Within ωB97X-D3(BJ), gaseous MoOCl3⁻ (triplet, anion of: trichlorooxomolybdenum) is found to have a distance between Mo and O of 1.667 Å, a molybdenum–chlorine distance (centre to ligand) of 2.357 Å, a ∠Cl–Mo–Cl of 103 ° and a Cl–Mo–O valence angle of 115 °. the gas-phase reaction WF5(NHtBu) → WF5 + NHtBu was studied in CCSD(T)//PBE0-D3(BJ) (remark: not checked against measurements), where its reaction enthalpy for bond cleavage at 298 K equals 329.8 kJ/mol. Within scalar-relativistic Hartree-Fock, the N + Ir system (two neutral atoms in free space) (lowest-energy state found, with respect to the isolated atoms) (remark: not checked against measurements; lacks spin-orbit coupling, which matters here) is found to have an interaction energy at a separation of 0.8 Å of 137.9 eV, an interaction energy at a separation of 0.9 Å of 76.90 eV, an interaction energy at a separation of 1 Å of 42.54 eV, an interaction energy at a separation of 1.1 Å of 22.85 eV, an interaction energy at a separation of 1.2 Å of 11.58 eV and an interaction energy at a separation of 1.3 Å of 5.358 eV. Within HSE06 on r2SCAN geometries, an In atom (bonded to 6 O at 2.03 to 2.39 Å) in amorphous InGaZnO4 quenched at 270 K/ps (pristine structure from quench run 1) (remark: such values missed their lab check, which had only other elements; a learned potential made the glass) is found to have a ¹¹⁵In nuclear quadrupole coupling constant (C_Q) of -284 MHz. Within ωB97M-V//r2SCAN+rVV10, AlMe3 adsorbed on fluorinated α-Al2O3(0001), with 5.1 terminal F and 5.1 bridging F per nm² (0.73 intact molecules per nm²) (remark: not checked against measurements; partly dissociated, with a bond stretched by over 18%; at best metastable, as a reacted form is lower in r2SCAN+rVV10) is found to have an adsorption energy referenced to ½ (AlMe3)2 of -1.21 eV. the aqueous-phase F⁻ attack that cleaves the Si–N bond of the SiN_x model cluster Si(NH2)2F-NHSiH3 (6 additional explicit water molecules, 1 M etchant, associative mechanism) was studied in PBE0-D3(BJ)/SMD//B3LYP-D4 (remark: this method missed its lab check; the change with temperature is unreliable; probably overstates the barrier, as another protonated group would leave first; ωB97M-V's Si-N barriers are far below those from measured etch rates), where its per-bond log10 TST rate (rate in s⁻¹) for 1 M etchant at T = 80 °C equals 3.6. Within r²SCAN, an O atom (bonded to 2 In and 1 Ga; 2.67 Å from the defect) at interstitial H (charge +1; as a hydroxyl; nearest metals Ga at 2.4 Å, In at 2.6 Å, In at 2.6 Å, In at 2.9 Å and In at 3.2 Å) in amorphous indium gallium oxide with an atomic In:Ga ratio of 1:1 (remark: not checked against measurements; a learned potential made the glass; without the cell's charged background, about 0.2 eV higher per unit of positive charge; with the core hole its sign may differ) is found to have an initial-state O 1s core-level shift (CLS) from the mean O binding energy in the defect-free film of 0.02 eV and a defect-induced initial-state shift in the O 1s binding energy of the same atom of 0.46 eV. The complex of an interstitial B atom and a substitutional P_Cu defect in cubic copper (space group Fm-3m) (108-site supercell, pair separation 4.03 Å, 1 common host neighbor, B coordinated by 6 Cu) was studied in r²SCAN, where its off-center displacement of P equals 0.08 Å. Within ωB97X-D3(BJ), gaseous Ga(OH)2⁻ (singlet, anion of: dihydroxogallium) is found to have a Hirshfeld charge on Ga of -0.15 e, a lowest Hirshfeld charge on a single hydroxo ligand of -0.43 e and a most positive Hirshfeld partial charge on a single hydroxide ligand of -0.42 e. The reaction N-H* + SiH3(NSi2H6) → N-SiH3* + disilazane on amorphous Si3N4 with surface densities of 4.3 NH2 and 4.3 NH per nm² (surface cell area 1.16 nm², p = 10 Pa) was studied in transition-state theory on HSE06-D3(BJ)//r2SCAN+rVV10 (remark: r2SCAN+rVV10 missed its lab check on sticking probabilities; its edge-sharing tetrahedra may be unusually reactive; one patch of a glass that a learned potential made; the slab has a lower form; with estimated vibrations), where its log10 of the net rate per site in s⁻¹ at 150 °C, ignoring competing reactions equals -2.3, its log10 of the net rate per site in s⁻¹ at 250 °C, ignoring competing reactions equals -2.1, its log10 of the net rate per site in s⁻¹ at 350 °C, ignoring competing reactions equals -2.0 and its log10 of the net rate per site in s⁻¹ at 450 °C, ignoring competing reactions equals -1.9. HfRuSi (space group Ima2) (r2SCAN structure, axes c < a < b) was studied in HSE06, where its Sharvin conductance per unit area through the (001) plane equals 0.134 ×10¹⁵ S/m², its Sharvin conductance per unit area through the (100) plane equals 0.336 ×10¹⁵ S/m², its Sharvin conductance per unit area through the (010) plane equals 0.0913 ×10¹⁵ S/m², its Sharvin conductance per unit area through the (110) plane equals 0.296 ×10¹⁵ S/m², its Sharvin conductance per unit area through the (101) plane equals 0.254 ×10¹⁵ S/m² and its Sharvin conductance per unit area through the (011) plane equals 0.135 ×10¹⁵ S/m². the second transition state in the aqueous cleavage of the Si-O bond of Si(CH3)(OH)2-OH (a cluster model of a low-k organosilicate) by HF2⁻ (3 further explicit waters, etchant at 1 mol/L, associative path; at this point: 2 H transfers) was studied in ωB97M-V/SMD//B3LYP-D4, where its Si-O Wiberg bond order (bond to the leaving group) equals 0.67, its intrinsic atomic orbital partial charge on the central silicon atom equals 1.82 e and its IAO atomic charge on the departing O atom equals -0.89 e. Within r2SCAN+rVV10, a substrate-free HfO2 film with a thickness of 8 cation layers, cut parallel to the (011) plane of the polar Pca21 crystal (polar axis: c, cell: 1x2 (74 Å²), positive face: F⁻ added, negative face: F replaces O, 3 of each per cell) (remark: not checked against measurements; it may have no barrier to the lower form; only metastable; the k-mesh can miss a band edge) is found to have an ionization potential (IP) on the positive-polarization side of 7.40 eV, an ionisation energy at the polarisation's negative face of 6.78 eV, an electron affinity (EA) on the face with positive polarisation charge of 3.20 eV, an electron affinity of the negative polar surface of 2.58 eV and a computed VBM–CBM gap (counting any surface states) of 4.21 eV. Within HSE06, O2 substituting for Se in freestanding monolayer 2H-MoSe2 is found to have a ground-state charge for electron chemical potential at midgap of 0.00 e and a one and only stable charge state of 0.00 e. tetragonal (P42/nmc) Hf0.5Zr0.5O2 with Ca on 3.12% of the cation sites and compensating vacancies on 1.56% of the O sites (clamped to the polar phase's (111) plane at +2% biaxial strain, in its own lowest orientation, one quasi-random Zr16Hf15CaO63 cell) was studied in r²SCAN (remark: the same calculation in r2SCAN+rVV10 missed its lab check; the tetragonal cell is distorted, and is tetragonal only on average; linear only in small fields), where its orientationally averaged static dielectric constant, clamped cell equals 58.3, its static κ normal to the film at fixed strain, fourfold axis about 55° off the film normal equals 40.6, its lowest principal low-frequency permittivity at constant strain, electronic plus ionic equals 19.8, its intermediate principal low-frequency dielectric constant at constant strain, ionic plus electronic equals 41.9 and its highest principal static k value at fixed strain equals 113.2. Within PBE0-D3(BJ), the gas-phase reaction BiEt3 + H2O → BiEt2(OH) + C2H6 is found to have an imaginary frequency of the transition state (absolute value) of 1454 cm^-1, a d(O-H) of the breaking bond in the transition state of 1.287 Å, a d(Bi-C) of the breaking bond in the transition state of 2.711 Å, a forming C-H bond length in the transition state of 1.335 Å and a forming Bi-O bond length in the transition state of 2.425 Å. Within optB88-vdW//r2SCAN+rVV10, the reaction Hf(NMe2)4 → C8H23HfN4* + H* (by C-H scission; Hf(NMe2)4 = tetrakis(dimethylamido)hafnium) at a full inhibitor layer of 2,2,6,6-tetramethyl-3,5-heptanedione (enol) (bound by Hthd → C11H19O2* + ½ H2; 1.3 per nm²) on pristine W(110) (simulation cell cross-section 1.48 nm²) (remark: not checked against measurements) is found to have a ΔE‡ relative to the separated reactants of 0.06 eV, a barrier height measured from the adsorbed state of 1.14 eV and a TS energy on the inhibited surface relative to that on the uninhibited surface, each at its best site of 2.99 eV. Within r2SCAN+rVV10, a surface N atom (bonded to 3 Al, and to Al of the adsorbate; 1.7 Å below the adsorbate-free surface's top heavy atom) beside the adsorbed product of the step N-AlMe2* + NH3 → N-AlMe(NH2)* + CH4 (earlier: AlMe3 monomer binds at N-H and loses Me as CH4) on AlN(10-10) with one NH2 on each surface Al atom and one H on each surface N atom (θ = 1.08 nm⁻²) (remark: the product may have lower forms) is found to have a distance from N to its nearest bonded Al neighbour of 1.88 Å, a N-Al bond length (max) of 1.90 Å and a surface–adsorbate N–Al bond length of 1.93 Å. Within RPBE//rev-vdW-DF2, adsorbed H2 on Al-terminated RuAl(100) (remark: the same calculation in rev-vdW-DF2 missed its lab check) is found to have an adsorption energy, with more negative values meaning stronger binding of 0.01 eV. Within rev-vdW-DF2, the reaction Ni(dmap)2* + O* → Ni(CH3N(CH3)CH2C(CH3)O)(dmap)* + OH* on Ni(111) (dmap: 1-dimethylamino-2-propoxide) is found to have a C–H distance in the transition state, breaking bond of 1.57 Å, a H-O bond length in the transition state (forming bond) of 1.11 Å, a rigid-slab imaginary frequency at the first-order saddle point, given as a positive number of 907 cm^-1, a transition-state net Bader charge of the adsorbate of -0.79 e and a change in forward activation energy on including zero-point energy of -0.19 eV. One H2O molecule in TiO2 glass (guest in the most stable position of one cell, its centre 2.32 Å from the nearest atom of the empty glass, nearest guest–host pair H–O at 1.95 Å) was studied in rev-vdW-DF2 on r2SCAN+rVV10 geometries (remark: not checked against measurements; a learned potential made the glass; for the intact gas, which may also react with the glass), where its ΔE_sol (free gas → dissolved state, negative if exothermic) equals -0.81 eV. Within r2SCAN+rVV10//rev-vdW-DF2, the Al(CH3)2Cl* + CuI* → Al(CH3)2ClI* + Cu* step on the (001) surface of θ-CuAl2 with Al termination (remark: the same calculation in rev-vdW-DF2 missed its lab check; only an estimate, as no saddle converged) is found to have an E_a relative to separately adsorbed reactants of 0.69 eV. the reaction Ir(chd)* + O* → Ir* + cyclo[CH(O)CHCH2CH2CHCH]* on Ir(211) (chd: 1,3-cyclohexadiene) was studied in harmonic transition-state theory on optB88-vdW//rev-vdW-DF2 (remark: the same calculation in rev-vdW-DF2 missed its lab check on barriers; the barrier may be far too high, as the path may not begin at the reactant's lowest pose), where its log10 of the forward rate constant in s⁻¹ at 200 °C, per site at unit coverages equals -23.8, its log10 of the forward rate constant in s⁻¹ at 300 °C, per site at unit coverages equals -17.2, its log10 of the forward rate constant in s⁻¹ at 400 °C, per site at unit coverages equals -12.7 and its log10 of the reverse reaction rate per site in s⁻¹ at unit coverages and 300 °C equals -3.6. diffusion of the B interstitial or interstitialcy along the Σ9 (221)[1-10] symmetric tilt grain boundary in diamond-cubic Si (with charge 0) was studied in HSE06 (remark: not checked against measurements), where its migration barrier E_m, [1-10] direction equals 1.38 eV, its migration barrier E_m, [11-4] direction equals 1.53 eV, its lowest-direction migration energy relative to bulk equals 1.06 eV and its migration barrier in the easiest direction minus the bulk's, plus the segregation energy equals -0.15 eV.